{"compound": "pre-reactive complex in the gas-phase reaction of MoCl₅ with (CH₃)₂NNH₂ forming Mo(CH₃N(CH₃)NH)Cl₄ and HCl", "system": "doublet", "method": "r2SCAN-D4//ωB97X-D3(BJ)", "remark": "not checked against measurements", "enthalpy at 298 K with respect to the infinitely separated reactants [kJ/mol]": -105.6}
{"compound": "reactant complex (RC) of the protolysis GaF₃(g) + HCl(g) → GaClF₂(g) + HF(g)", "system": "singlet", "method": "PW6B95-D3(BJ)//ωB97X-D3(BJ)", "remark": "not checked against measurements", "enthalpy at 298 K with respect to the infinitely separated reactants [kJ/mol]": -43.1}
{"compound": "the product complex of the gas-phase ligand exchange Ga(C2H5)3 + AlH3 → GaH(C2H5)2 + AlH2(C2H5)", "system": "singlet", "method": "r2SCAN-D4//ωB97X-D3(BJ)", "remark": "not checked against measurements", "enthalpy at 298 K with respect to the infinitely separated reactants [kJ/mol]": -146.7}
{"compound": "gas-phase RhCl(CO)₂ + SiH₂ → Rh(SiH₂Cl)(CO)₂ insertion intermediate", "system": "singlet, with both the old and the new bonds, off the path", "method": "PW6B95-D3(BJ)//ωB97X-D3(BJ)", "remark": "not checked against measurements", "enthalpy at 298 K with respect to the infinitely separated reactants [kJ/mol]": -231.0}
{"compound": "the reactant complex of the gas-phase reaction Si(OCH3)3(CH2CH2CH3) + Si(OH)(CH3)(OSiH3)2 → Si(CH3)(OSiH3)2(OSi(OCH3)2(CH2CH2CH3)) + CH3OH", "system": "singlet; second reactant: a molecular model of a silanol beside a methyl; surface modeled: a low-k organosilicate", "method": "ωB97M-V//ωB97X-D3(BJ)", "remark": "not checked against measurements", "enthalpy at 298 K with respect to the infinitely separated reactants [kJ/mol]": -49.5}
{"compound": "the product complex of the gas-phase ligand exchange WO2Cl2 + Zn(C2H5)2 → WO2(C2H5)Cl + Zn(C2H5)Cl", "system": "singlet", "method": "r2SCAN-D4//ωB97X-D3(BJ)", "remark": "not checked against measurements", "enthalpy at 298 K with respect to the infinitely separated reactants [kJ/mol]": -109.3}
{"compound": "reactant complex of the gas-phase reaction Al(CH3CH(CH3)O)(CH3)2 + cyclo[OSiH2OSiH2OSiH2OSiH2] → Al(OSiH2OSiH2OSiH2OSiH2OCH(CH3)2)(CH3)2", "system": "singlet; second reactant: a molecular model of a siloxane ring of four Si; surface modeled: silica", "method": "r2SCAN-D4//ωB97X-D3(BJ)", "remark": "not checked against measurements", "enthalpy at 298 K with respect to the infinitely separated reactants [kJ/mol]": -70.4}
{"compound": "reactant complex of the gas-phase reaction MoH2Cp2 + B(OH)(OSiH3)2 → MoH(OB(OSiH3)2)Cp2 + H2", "system": "singlet; second reactant: a molecular model of boron's hydroxyl; surface modeled: silica", "method": "ωB97M-V//ωB97X-D3(BJ)", "remark": "not checked against measurements", "enthalpy at 298 K with respect to the infinitely separated reactants [kJ/mol]": -36.8}
{"compound": "reactant complex (RC) of the protolysis TaCl₅(g) + H₂O₂(g) → Ta(OOH)Cl₄(g) + HCl(g)", "system": "singlet", "method": "r2SCAN-D4//ωB97X-D3(BJ)", "remark": "not checked against measurements", "enthalpy at 298 K with respect to the infinitely separated reactants [kJ/mol]": -67.9}
{"compound": "reactant complex (RC) for the ligand-exchange reaction MoF₆ + Al(C₂H₅)₃ → Mo(C₂H₅)F₅ + Al(C₂H₅)₂F in the gas phase", "system": "singlet", "method": "PBE0-D3(BJ)//ωB97X-D3(BJ)", "remark": "not checked against measurements", "enthalpy at 298 K with respect to the infinitely separated reactants [kJ/mol]": -27.7}
{"compound": "the reactant complex of the gas-phase reaction HfI4 + SiH3OSiOSiH3 → Hf(SiI(OSiH3)2)I3", "system": "singlet; second reactant: a molecular model of a twofold Si, which is a silylene; surface modeled: silica", "method": "ωB97M-V//ωB97X-D3(BJ)", "remark": "not checked against measurements", "enthalpy at 298 K with respect to the infinitely separated reactants [kJ/mol]": -63.5}
{"compound": "pre-reaction complex of the gas-phase addition MoOCl₃ + NH₃ → Mo(NH₂)(OH)Cl₃", "system": "doublet", "method": "ωB97M-V//ωB97X-D3(BJ)", "remark": "not checked against measurements", "enthalpy at 298 K with respect to the infinitely separated reactants [kJ/mol]": -129.8}
{"compound": "product complex for the gas-phase abstraction reaction TiCl₄ + H → TiCl₃ + HCl", "system": "doublet", "method": "r2SCAN-D4//ωB97X-D3(BJ)", "remark": "not checked against measurements", "enthalpy at 298 K with respect to the infinitely separated reactants [kJ/mol]": -56.1}
{"compound": "reactant complex of the gas-phase ligand exchange Rh(acac)(cod) + BH3 → RhH(cod) + BH2OC(CH3)(CHC(CH3)(O))", "system": "singlet; acac: acetylacetonate, cod: 1,5-cyclooctadiene", "method": "r2SCAN-D4//ωB97X-D3(BJ)", "remark": "not checked against measurements", "enthalpy at 298 K with respect to the infinitely separated reactants [kJ/mol]": -75.4}
{"compound": "intermediate in the gas-phase oxidative addition of SiH₄ to RhCl(CO) to give RhH(SiH₃)Cl(CO)", "system": "triplet, with both the old and the new bonds, off the path", "method": "PW6B95-D3(BJ)//ωB97X-D3(BJ)", "remark": "not checked against measurements", "enthalpy at 298 K with respect to the infinitely separated reactants [kJ/mol]": -52.3}
{"compound": "reactant complex of the gas-phase reaction HfCpCl3 + HOSiH2OSiH2OH → Hf(OSiH2OSiH2OH)Cl3 + CpH", "system": "singlet; second reactant: a molecular model of a pair of neighbouring silanols; surface modeled: silica", "method": "ωB97M-V//ωB97X-D3(BJ)", "remark": "not checked against measurements", "enthalpy at 298 K with respect to the infinitely separated reactants [kJ/mol]": -96.4}